Calculated properties

| compound | system | method | remark | distance from the Si atom to its nearest neighbour, In (charge 0) [Å] | displacement of the Si atom from the lattice site (charge 0) [Å] |
|---|---|---|---|---|---|
| rhombohedral InSe | silicon-on-selenium substitution, on the 3a site with 3 In neighbours at a mean 2.65 Å | r2SCAN+rVV10 | this charge state isn't settled | 2.53 | 0.11 |
| indium arsenide InAs | silicon-on-arsenic substitution | DFT-HSE06 | - | 2.55 | 0.00 |